With Boltzmann transport at a constant relaxation time (r2SCAN's bands fitted to HSE06's, with spin-orbit coupling), we obtain for tetragonal Bi2SnSr [I-42d] (temperature: 300, bands: hse06) a Seebeck coefficient without doping at 300 K of -3 μV/K.
With Boltzmann transport at a constant relaxation time (r2SCAN's bands fitted to HSE06's, with spin-orbit coupling), we obtain for orthorhombic BiY2O2 [Cmce] (temperature: 300, bands: hse06) a Seebeck coefficient without doping at 300 K of 16 μV/K.
With Boltzmann transport at a constant relaxation time (r2SCAN's bands fitted to HSE06's, with spin-orbit coupling), we obtain for hexagonal La5Ge3N [P63/mcm] (temperature: 300, bands: hse06) a Seebeck coefficient without doping at 300 K of -15 μV/K.
With Boltzmann transport at a constant relaxation time (r2SCAN's bands fitted to HSE06's, with spin-orbit coupling), we obtain for Mg5ZnSb4 [P3m1] (temperature: 300, bands: hse06) a Seebeck coefficient without doping at 300 K of -200 μV/K.